{"compound": "Cs2NiGe2O6", "space_group": "C2221", "method": "PBE+U", "volume [Å³/atom]": 18}